Computed values

formula, case, theory, remark, result
bare TiN(100), "reaction [C2H5S]* + Ru(tmm)(CO)3 → [C2H5S]Ru(tmm)(CO)2* + CO (Ru(tmm)(CO)3 = tricarbonyl(trimethylenemethane)ruthenium) at a full inhibitor layer of diethyl disulfide (bound by Et2S2 → 2 C2H5S*; 2.8 per nm²), 1.78 nm² cell, gas at 10 Pa", transition-state theory on optB88-vdW//r2SCAN+rVV10, "not checked against measurements; a higher saddle may lie on the way; from a constrained structure, not a true saddle; its electronic state is in doubt; other bonds change too; with estimated vibrations", "log₁₀ of the net reaction rate per surface site (s⁻¹) at 150 °C, side reactions ignored -25.9; log₁₀ of the net reaction rate per surface site (s⁻¹) at 250 °C, side reactions ignored -21.4; log₁₀ of the net reaction rate per surface site (s⁻¹) at 350 °C, side reactions ignored -18.3"
amorphous HfO2 surface with an OH density of 6.7 nm⁻², "reaction O-H* + B2H6 → O-B2H5* + H2, 1.19 nm² cell, gas at 10 Pa", transition-state theory on r2SCAN+rVV10, this method missed its lab check on sticking probabilities; a lower path may exist; one patch of a glass that a learned potential made; other bonds change too, "log₁₀ of the net reaction rate per surface site (s⁻¹) at 150 °C, side reactions ignored -1.6; log₁₀ of the net reaction rate per surface site (s⁻¹) at 250 °C, side reactions ignored -1.2; log₁₀ of the net reaction rate per surface site (s⁻¹) at 350 °C, side reactions ignored -1.0; log₁₀ of the net reaction rate per surface site (s⁻¹) at 450 °C, side reactions ignored -0.9"
bare W(110) surface, "reaction Hf(NMe2)4 → C8H23HfN4* + H* (by C-H scission; Hf(NMe2)4 = tetrakis(dimethylamido)hafnium) at a full inhibitor layer of benzoic acid (bound by PhCOOH → C7H5O2* + ½ H2; 2.0 per nm²), less one molecule per cell,, 1.48 nm² cell, gas at 10 Pa", transition-state theory on optB88-vdW//r2SCAN+rVV10, not checked against measurements; assumes that the H is carried off; with estimated vibrations, "log₁₀ of the net reaction rate per surface site (s⁻¹) at 150 °C, side reactions ignored 4.1; log₁₀ of the net reaction rate per surface site (s⁻¹) at 250 °C, side reactions ignored 4.1; log₁₀ of the net reaction rate per surface site (s⁻¹) at 350 °C, side reactions ignored 4.0"
amorphous SiO2 surface with an OH density of 4.1 nm⁻², "reaction O-H* + Si(NCO)4 → O-Si(NCO)3* + HNCO at a full inhibitor layer of (dimethylamino)trimethylsilane (bound by SiMe3(NMe2) + H* → SiC3H9* + C2H7N; 2.8 per nm²), 1.45 nm² cell, gas at 10 Pa", transition-state theory on HSE06-D3(BJ)//r2SCAN+rVV10, not checked against measurements; one patch of a glass that a learned potential made; the slab has a lower form; with estimated vibrations, "log₁₀ of the net reaction rate per surface site (s⁻¹) at 150 °C, side reactions ignored -27.8; log₁₀ of the net reaction rate per surface site (s⁻¹) at 250 °C, side reactions ignored -23.2; log₁₀ of the net reaction rate per surface site (s⁻¹) at 350 °C, side reactions ignored -20.0"
bare Cu(111) surface, "reaction [C4H9S]* + Si(OH)(OtBu)3 → OH* + [C4H9S]Si(OtBu)3 (Si(OH)(OtBu)3 = tris(tert-butoxy)(hydroxy)silane) at a full inhibitor layer of butanethiol (bound by BuSH → C4H9S* + ½ H2; 6.1 per nm²), 1.48 nm² cell, gas at 10 Pa", transition-state theory on rev-vdW-DF2//r2SCAN+rVV10, "not checked against measurements; a surface atom is drawn up, over an unknown barrier; an inhibitor lifts off the surface, over an unknown barrier; from a constrained structure, not a true saddle; the final products' energy is unknown; with estimated vibrations", "log₁₀ of the net reaction rate per surface site (s⁻¹) at 150 °C, side reactions ignored -49.0; log₁₀ of the net reaction rate per surface site (s⁻¹) at 250 °C, side reactions ignored -40.0; log₁₀ of the net reaction rate per surface site (s⁻¹) at 350 °C, side reactions ignored -33.8"